Calculated properties

germanium (Ge), (Al_Ge + N_Ge) complex, in its lowest form at each charge by r2SCAN meta-GGA => relaxation volume of the defect with charge 0 -25.7 Å3, slope of the defect formation energy versus biaxial strain in the (001) plane (tensile positive) for charge state 0 150 meV/%, strain sensitivity of the defect formation energy under [110] uniaxial tensile stress, signed minimum over orientations (q = 0) 69 meV/%, strain sensitivity of the defect formation energy under [110] uniaxial tensile stress, signed maximum over orientations (q = 0) 78 meV/%
rutile (titania), Os_Ti center, net spin 2 μB at charge 0 and 1 μB at charge -1 by HISS (remark: depends on the cell's size; such barriers missed their lab check, and real ones can be far lower) => Marcus-theory energy barrier to electron capture, initial charge 0 0.00 eV
third intermediate in the aqueous cleavage of the Si-N bond of SiF-NH at a corner of the cage Si4(NH)6, whose other corners bear H (a cluster model of silicon nitride) by F⁻, 3 further explicit waters, etchant at 1 mol/L, associative path; at this point: adduct by B3LYP-D4/C-PCM => Si–N distance to the leaving group 2.030 Å
α-cristobalite SiO2(101) slab bearing 4.9 single silanols (≡Si-OH) per square nanometer of surface, band of the Si-O stretch of OH bonded to Si (mixed with the motion of the slab's own bonds; 5 modes per cell) at the reacting site after the step O-SiMe3* + Al2Me6 → O-Al2Me5* + SiMe4 (earlier: SiMe3(NMe2) binds at O-H and loses NMe2 as HNMe2), 1.6 nm² cell by r2SCAN+rVV10 (remark: such values missed their lab check in r2SCAN+rVV10; the product may have lower forms) => position of the band's lowest-lying mode in the harmonic approximation 945 cm-1, harmonic vibrational frequency of the band's highest mode 983 cm-1